{"formula": "Pd4Co2Si3", "sg": "Amm2", "case": "spin polarization neglected", "xc": "r²SCAN", "remark": "doubtful: it includes the strain energy of another functional's geometry", "energy relative to the ferromagnetic start [meV per Co atom]": 86.89}
{"formula": "MoSSe", "sg": "P-6m2", "xc": "PET-MAD-S 1.6+D3(BJ) (machine-learned potential)", "volume [Å³ per atom]": 19}
{"formula": "Sn2Re2S7Se", "sg": "P3m1", "xc": "r²SCAN", "remark": "doubtful: it includes the strain energy of another functional's geometry", "formation energy [eV per atom]": -0.2}
{"formula": "Li3Mn2NiO6", "sg": "C2/m", "xc": "r²SCAN", "largest spin moment on one atom [μB]": 3.360}
{"formula": "Pb2ZrHfO6", "sg": "P4mm", "case": "+0.5% biaxial strain in the (001) plane", "xc": "MACE-MPA-0 (machine-learned potential)", "volume [Å³ per atom]": 15}
{"formula": "SrGeCO", "sg": "P3m1", "xc": "r²SCAN", "density [g/cm³]": 4.083, "mean distance to the nearest neighbour [Å]": 2.099, "lattice constant a [Å]": 3.878, "lattice constant c [Å]": 5.879, "mean distance from the Sr site to its 4 nearest neighbours [Å]": 2.477}
{"formula": "ZnS", "sg": "P63/mmc", "xc": "PET-MAD-S 1.6 (machine-learned potential)", "energy relative to the P63mc (form 1) structure [meV/atom]": 327.4}
{"formula": "Sc3Al2N5", "sg": "C2/m", "xc": "PBE", "static dielectric constant": 109}
{"formula": "TiReS2Se2", "sg": "Pm", "xc": "LDA", "density of states within about 0.4 eV of the Fermi level [states/eV per atom]": 0.479}
{"formula": "W2MoNbTe8", "sg": "P3m1", "case": "at 4 gigapascals", "xc": "LDA", "volume [Å³ per atom]": 23}
{"formula": "AgInFe4O8", "sg": "F-43m", "xc": "PBE", "remark": "not the ground state", "calculated band gap [eV]": 0.0}
{"formula": "Ti2CN", "sg": "P4/mmm", "case": "+2% [100] uniaxial strain", "xc": "r²SCAN", "density of states at the Fermi level [states/eV per atom]": 0.308, "mean Fermi velocity [10⁵ m/s]": 6.191, "energy relative to the unstrained cell [meV/atom]": 5.979, "uniaxial stress, positive in tension [GPa]": 9.603}
{"formula": "V3Mn3Sn2", "sg": "Pm", "case": "-2% [010] uniaxial strain", "xc": "PBE", "remark": "doubtful", "net magnetic moment [μB per atom]": 0.6}
{"formula": "AgCu3O2", "sg": "R-3m", "xc": "PBEsol", "formation energy [eV per atom]": -0.4}
{"formula": "Ir4Pd4GeSi7", "sg": "Pm", "xc": "PET-OMat-S (machine-learned potential)", "bulk modulus [GPa]": 173}
{"formula": "WTaO4", "sg": "P-421m", "xc": "PET-OMat-S (machine-learned potential)", "remark": "doubtful: it relaxed to a cell whose proportions differ from the given one's by over 8%; without LO-TO splitting", "highest zone-center phonon frequency [cm⁻¹]": 789}
{"formula": "MgZrCSe", "sg": "P3m1", "xc": "PBE", "lowest optical phonon at the zone centre (negative if imaginary) [cm⁻¹]": 101.7}
{"formula": "YAgOSe", "sg": "R3m", "xc": "PBEsol", "volume [Å³ per atom]": 18}
{"formula": "wurtzite AlN", "sg": "P63mc", "xc": "PBEsol", "lowest optical phonon at the zone centre (negative if imaginary) [cm⁻¹]": 235.6, "mean electronic relative permittivity": 4.564, "long-wavelength refractive index (mean over directions)": 2.136, "birefringence (extraordinary less ordinary index)": 0.054, "experiment": "electronic permittivity 4.6, refractive index 2.2 (wurtzite, 300 K)"}
{"formula": "AuAl", "sg": "R-3m", "xc": "SevenNet-0 (machine-learned potential)", "bulk modulus [GPa]": 117}
{"formula": "Sn", "sg": "Fm-3m", "xc": "PW91", "density of states within about 0.4 eV of the Fermi level [states/eV per atom]": 0.545}
{"formula": "BiCrO3", "sg": "R32", "xc": "PBEsol", "bulk modulus [GPa]": 153}
{"formula": "InAlN2", "sg": "Pna21", "xc": "LDA", "calculated band gap [eV]": 1.9, "experiment": "Al0.5In0.5N (alloy, wurtzite, P63mc): optical gap 2.56 eV (film, sputtered on sapphire, degenerate n-type 10^20-10^21 cm-3, Burstein-Moss shifted)"}
{"formula": "rhombohedral Al4C3", "case": "ε_biax = +3.6% in the (11-20) plane", "xc": "r²SCAN", "remark": "doubtful", "hole mass (harmonic mean over directions) [m_e]": 0.638}
{"formula": "D022 HfAl3", "xc": "PBE", "resistivity times mean free path, ρλ (in the basal plane) [10⁻¹⁶ Ω m²]": 15.03, "resistivity times mean free path, ρλ (along c) [10⁻¹⁶ Ω m²]": 16.08}
{"formula": "Zn2GaAl3O8", "sg": "Cm", "case": "ε_biax = +1.6% in the (100) plane", "xc": "SCAN", "calculated band gap [eV]": 2.8}
{"formula": "Pd2Ge", "sg": "P63/mmc", "xc": "PBEsol", "density of states within about 0.2 eV of the Fermi level [states/eV per atom]": 0.530}
{"formula": "InGa5Te6", "case": "ultrathin sheet, in-plane strain: +1.2%, biaxial", "xc": "PBE0@PBE", "ionization potential [eV]": 5.8}
{"formula": "WO2F2", "sg": "Pmc21", "case": "ε_biax = +2% in the (100) plane", "xc": "HSE06@PBE", "calculated band gap [eV]": 4.1}
{"formula": "GeSnO4", "sg": "P21", "xc": "PBE", "formation energy [eV per atom]": -1.4}
{"formula": "Ni6Ga6Sb", "sg": "Immm", "xc": "PBE", "volume [Å³ per atom]": 14}
{"formula": "LaYSc2O6", "sg": "Cm", "case": "ε_biax = -1% in the (001) plane", "xc": "SevenNet-0 (machine-learned potential)", "volume [Å³ per atom]": 13}